Computed values

According to B3LYP-D4/C-PCM with no outer waters, [RhCl(OH)(H₂O)₄]+ in water (octahedral, S = 0) has a bond length from Rh to Cl of 2.319 Å, a bond length from Rh to hydroxide of 1.967 Å, a shortest bond length from Rh to water of 2.056 Å and a longest bond length from Rh to water of 2.139 Å.